In the lab, Bi2SeTe2 (R-3m) shows a formation enthalpy of -112 kJ/mol. According to rev-vdW-DF2, Bi2SeTe2 in R3m, rhombohedral has a formation energy of -0.27 eV/atom.

According to MACE-MPA-0 (machine-learned potential), Pb2PTaO6 in Amm2 has a formation energy of -1.99 eV/atom.